Calculated properties

We ran HSE06 on La on Al's site in a stack of amorphous Al2O3 between TiN(001) electrodes with 5.2 more O per nm² (3.6 Å from the electrode's outer plane at interface 1, in the amorphous Al2O3, at a site bonded to 1 N + 5 O, 8.6×10¹³ per cm²) (remark: one site in one model; the defect moves or rebonds away from this site; includes a wider rearrangement of the stack; only its sign was checked against measurements) and found that its ΔΦB,n (> 0 when the effective work function increases) is -0.97 eV.

When Mo-site Al in the Mo(110)/a-Al2O3/Mo(110) junction enriched in O by 6.2 atoms/nm² (N = 8.9×10¹³ cm⁻², 1.0 Å from the electrode's outermost plane at interface 1, site with 6 Mo and 3 O bonds) is calculated with LAK (remark: one site in one model; only its sign was checked against measurements), the ΔΦB,n (> 0 when the effective work function increases) is -0.06 eV.

We ran r2SCAN on vacant O site in a stack of non-crystalline HfO2 between W(110) contacts (N = 8.8×10¹³ cm⁻², 1.3 Å from the electrode's outermost plane at interface 2, site with 1 Hf and 3 W bonds) (remark: one site in one model; only its sign was checked against measurements) and found that its ΔΦB,n (> 0 when the effective work function increases) is 0.03 eV.

We ran r2SCAN on an N vacancy in a stack of monoclinic HfO2(001) sandwiched between TiN(111) electrodes (in the electrode, 1.1 Å from interface 1, coordinated by 6 Ti, 6.3×10¹³ cm⁻²) (remark: one site in one model; only its sign was checked against measurements) and found that its ΔΦB,n (> 0 when the effective work function increases) is 0.02 eV.

We ran LAK on Al on Ti's site in a stack of monoclinic HfO2(001) between Ti3AlC(001) electrodes (in the electrode's outer plane at interface 1, at a site bonded to 4 Al + 1 C + 1 O, 7.5×10¹³ per cm²) (remark: one site in one model; only its sign was checked against measurements) and found that its ΔΦB,n (> 0 when the effective work function increases) is 0.15 eV.

When interstitial O in a stack of amorphous Al2O3 between W(110) electrodes (2.2 Å from the electrode's outer plane at interface 1, 8.8×10¹³ per cm²) is calculated with HSE06 (remark: one site in one model; another form of the defect shifts it differently; includes a wider rearrangement of the stack; only its sign was checked against measurements), the ΔΦB,n (> 0 when the effective work function increases) is 0.46 eV.

We ran LAK on TiN(001)/m-ZrO2(010)/TiN(001) stack with an interstitial H (electrode side of interface 2, 3.6 Å from the interface, 9.2×10¹³ /cm²) (remark: one site in one model; the oxide holds a little charge at the Fermi level; only its sign was checked against measurements) and found that its ΔΦB,n (> 0 when the effective work function increases) is 0.03 eV.

When F replacing O in amorphous HfO2 between platinum (111) electrodes (N = 9.9×10¹³ cm⁻², 2.7 Å from the electrode's outermost plane at interface 1, site with 2 Hf and 1 Pt bonds) is calculated with PBEsol (remark: one site in one model; only its sign was checked against measurements), the ΔΦB,n (> 0 when the effective work function increases) is -0.01 eV.

We ran HSE06 on Al on N's site in a stack of amorphous SiO2 between TiN(001) electrodes with 1.7 more O per nm² (2.0 Å from the electrode's outer plane at interface 1, at a site bonded to 5 Ti, 8.6×10¹³ per cm²) (remark: one site in one model; the defect moves or rebonds away from this site; only its sign was checked against measurements) and found that its ΔΦB,n (> 0 when the effective work function increases) is -0.34 eV.

We ran LAK on oxygen vacancy in TiN(001)/a-Ta2O5/TiN(001) stack with 5.2 extra O atoms per nm² (interface 2, a-Ta2O5 side, 4.2 Å from the electrode's surface plane, site bonded to 2 Ta, 8.6×10¹³ /cm²) (remark: one site in one model; only metastable here; only its sign was checked against measurements) and found that its ΔΦB,n (> 0 when the effective work function increases) is 0.02 eV.

We ran r2SCAN on N replacing O in the W(110) / a-SiO2 / W(110) stack with 1.8 O atoms per nm² in excess (N = 8.8×10¹³ cm⁻², 1.3 Å from the electrode's outermost plane at interface 1, site with 1 Si and 2 W bonds) (remark: one site in one model; only its sign was checked against measurements) and found that its ΔΦB,n (> 0 when the effective work function increases) is -0.01 eV.

We ran PBEsol on interstitial N in a stack of orthorhombic Hf0.5Zr0.5O2 between TiN(111) electrodes (distance to the outermost electrode plane 1.4 Å, interface 1, sheet density 6.3×10¹³ cm⁻²) (remark: one site in one model; the oxide holds a little charge at the Fermi level; only its sign was checked against measurements) and found that its ΔΦB,n (> 0 when the effective work function increases) is -0.01 eV.

We ran HSE06 on vacant O site in a stack of non-crystalline Al2O3 between Ru(0001) contacts (interface 2, a-Al2O3 side, 3.6 Å from the electrode's surface plane, site bonded to 3 Al, 10.5×10¹³ /cm²) (remark: one site in one model; run without spin; only its sign was checked against measurements) and found that its ΔΦB,n (> 0 when the effective work function increases) is -0.01 eV.

When interstitial N in the stack Ru(0001)/amorphous SiO2/Ru(0001), with 1.1 additional O/nm² (distance to the outermost electrode plane 1.0 Å, interface 1, sheet density 10.5×10¹³ cm⁻²) is calculated with HSE06 (remark: one site in one model; run without spin; only its sign was checked against measurements), the ΔΦB,n (> 0 when the effective work function increases) is 0.09 eV.

When N on O's site in a stack of amorphous HfO2 and amorphous SiO2 between TiN(001) electrodes with 1.7 more O per nm² (2.0 Å off the electrode's outermost plane at interface 1 (with a-HfO2), site: 2 Hf + 1 Ti, 8.6×10¹³ per cm²) is calculated with r2SCAN (remark: one site in one model; only its sign was checked against measurements), the ΔΦB,n (> 0 when the effective work function increases) is 0.05 eV.

When C on O's site in a stack of amorphous HfO2 between TaN(001) electrodes (2.1 Å from the electrode's outer plane at interface 1, at a site bonded to 3 Hf + 1 Ta, 8.0×10¹³ per cm²) is calculated with r2SCAN (remark: one site in one model; only its sign was checked against measurements), the ΔΦB,n (> 0 when the effective work function increases) is -0.10 eV.

When N substituting for O in a Mo(110)/monoclinic HfO2(010)/Mo(110) stack (N = 9.4×10¹³ cm⁻², 1.4 Å from the electrode's outermost plane at interface 1, site with 2 Hf and 2 Mo bonds) is calculated with PBEsol (remark: one site in one model; only its sign was checked against measurements), the ΔΦB,n (> 0 when the effective work function increases) is 0.07 eV.

When H interstitial in an Pt(111)/amorphous Al2O3/Pt(111) stack (distance to the outermost electrode plane 1.1 Å, interface 1, sheet density 9.9×10¹³ cm⁻²) is calculated with LAK (remark: one site in one model; run without spin; only its sign was checked against measurements), the ΔΦB,n (> 0 when the effective work function increases) is -0.01 eV.

We ran LAK on F on O's site in a stack of orthorhombic Hf0.5Zr0.5O2 between W(001) electrodes with 6.0 more O per nm² (N = 7.5×10¹³ cm⁻², 1.9 Å from the electrode's outermost plane at interface 2, site with 1 Hf and 2 W bonds) (remark: one site in one model; only its sign was checked against measurements) and found that its ΔΦB,n (> 0 when the effective work function increases) is -0.05 eV.

When substitutional Ti at the Si site in an amorphous SiO2 stack between Mo(110) electrodes with 1.8 extra O/nm² (2.5 Å off the electrode's outermost plane at interface 1, site: 4 O, 8.9×10¹³ per cm²) is calculated with PBEsol (remark: one site in one model; includes another atom's leaving its site; includes a wider rearrangement of the stack; only its sign was checked against measurements), the ΔΦB,n (> 0 when the effective work function increases) is 0.14 eV.

When O interstitial in an Ru(0001)/amorphous HfO2/Ru(0001) stack (electrode side of interface 1, 3.5 Å from the interface, 10.5×10¹³ /cm²) is calculated with PBEsol (remark: one site in one model; only its sign was checked against measurements), the ΔΦB,n (> 0 when the effective work function increases) is 0.03 eV.

When an O vacancy in a stack of amorphous Al2O3 between TaN(001) electrodes (1.9 Å from the electrode's outer plane at interface 1, at a site bonded to 2 Al + 1 Ta, 8.0×10¹³ per cm²) is calculated with LAK (remark: one site in one model; includes a wider rearrangement of the stack; another form of the defect shifts it differently; only its sign was checked against measurements), the ΔΦB,n (> 0 when the effective work function increases) is 0.36 eV.